Computed values

crystal	space group	system	functional	result
AlFeBP3O12	P6_3	-	r2SCAN+U	net spin moment 0.0 μB/atom
Li5Zn2Ni3In5O15	Cmcm	-	harmonic phonons (r2SCAN, with PBEsol+U's Born charges)	zero-point vibrational energy (ZPVE) from the r2SCAN meta-GGA 57.2 meV/atom; max. phonon freq. (r2SCAN) 678 cm⁻¹; r2SCAN frequency of the softest cell-doubling mode (imaginary shown as negative) 17 cm⁻¹; ratio of the frequencies just above and just below the lowest phonon gap in r2SCAN (1 for a gapless spectrum) 1; harmonic vibrational heat capacity per unit volume at 298 K calculated with r2SCAN 3.26 MJ/(m³·K)
GeAsPo3	P2_1/m	-	r2SCAN	incompressibility 26 GPa
LiRu2Si	Fm-3m	spin-orbit: if heavy	r2SCAN with the coupling to phonons	Sommerfeld constant from r2SCAN with any spin-orbit coupling correction included 14.73 mJ/(mol K²)